Computed values

Q: What does r2SCAN meta-GGA give for ScMgCo [Cmcm, No. 63]?
A: The average Bader charge of Sc is 1.41 e, the average Bader charge of Mg is 0.33 e and the average Bader charge of Co is -1.74 e.

Q: What does r²SCAN+rVV10 give for Fr2Mg2S3 [C2/m, No. 12]?
A: The minimum magnesium–sulfur bond distance d_min is 2.37 Å and the minimum francium–sulfur bond distance d_min is 3.43 Å.

Q: What does r2SCAN meta-GGA give for LaSc5Ru4 [P4/mmm]?
A: The wavelength of the dip in reflectivity is 430 nm and the R_min at the reflectivity dip is 41 %.

Task: estimate the r2SCAN meta-GGA result for YPt2Al [P63/mmc, No. 194].
Answer: wavelength of the dip in reflectivity 400 nm and R_min at the reflectivity dip 40 %

Task: estimate the r2SCAN meta-GGA result for NbPd9Sn2 [P4/mmm, No. 123].
Answer: average volume of niobium atoms by Bader partitioning 12.7 Å³, average volume of palladium atoms by Bader partitioning 16.1 Å³ and average volume of tin atoms by Bader partitioning 15.8 Å³

Q: What does r²SCAN+U give for Ba2Ac2Mn4O11 [Cmmm, No. 65]?
A: The electron effective mass me* along the c direction is 0.24 m_0 and the effective electron mass in the a direction is 2.3 m_0.

Task: estimate the r2SCAN meta-GGA result for SrLaMg4 [F-43m, No. 216].
Answer: g(EF) 0.60 per eV per atom

Q: What does r²SCAN+U give for CaMn2(P2O7)2 [P1]?
A: The E_form is -2.50 eV/atom.

Q: What does r2SCAN meta-GGA give for MgCoCu [Imma]?
A: The principal EFG component Vzz at the Mg site is -0.74 ×10²¹ V/m², the Mg-site field-gradient asymmetry parameter is 0.40, the magnitude of CQ(Mg) is 3.58 MHz, the highest-frequency Mg NQR line is 1.04 MHz, the principal EFG component Vzz at the Co site is 3.51 ×10²¹ V/m² and the Co-site field-gradient asymmetry parameter is 0.78.

Q: What does r²SCAN + SOC give for K2CaCd2S4 [C2/m, No. 12]?
A: The VB spin splitting is 0.00 meV, the linear spin-splitting coefficient for holes is 0.00 eV Å, the spin-orbit-induced spin splitting in the conduction band is 0.00 meV and the conduction band spin splitting parameter αc is 0.00 eV Å.

Task: estimate the r2SCAN meta-GGA result for the 99Ru Mössbauer spectrum of SrRu4Ge6 [I-42m, No. 121].
Answer: isomeric shift of ruthenium referred to Ru metal -0.36 mm/s, Ru quadrupole interaction eQV_zz 0.45 mm/s, principal EFG component Vzz at the Ru site 5.84 ×10²¹ V/m² and Ru-site field-gradient asymmetry parameter 0.50

Task: estimate the r²SCAN+rVV10 result for Na2CuSb2 [C2/m].
Answer: unscreened Drude plasma frequency ħω_p 3.14 eV, minimum unscreened plasma energy over polarizations 2.35 eV, position of the lowest plasmon resonance 13.36 eV, αs (opaque sample) 60 %, T_vis of a 10 nm film 39 % and energy width ΔE of the hyperbolic window 0.16 eV

Q: What does r2SCAN meta-GGA give for Ba5Ag [C2/m]?
A: The largest magnetic moment from the spin density integrated over an atomic sphere is 0.08 μB.

Task: estimate the r2SCAN meta-GGA result for Sr6In2Ga [Fmmm, No. 69].
Answer: bulk modulus B0 20 GPa

Task: estimate the r2SCAN meta-GGA result for ZnSbBO5 [C2/c].
Answer: electron mass in a direction 9° away from the perpendicular to the b–c plane 0.38 m_0, electron mass parallel to the b-axis 0.39 m_0 and electron effective mass at 9° from the c axis 0.45 m_0

Task: estimate the r2SCAN meta-GGA result for AgGeTaO5 [C2/c, No. 15].
Answer: principal EFG component Vzz at the Ag site 8.48 ×10²¹ V/m², Ag-site field-gradient asymmetry parameter 0.30, principal EFG component Vzz at the Ge site -1.79 ×10²¹ V/m², Ge-site field-gradient asymmetry parameter 0.23, magnitude of CQ(Ge) 8.47 MHz and highest-frequency Ge NQR line 1.41 MHz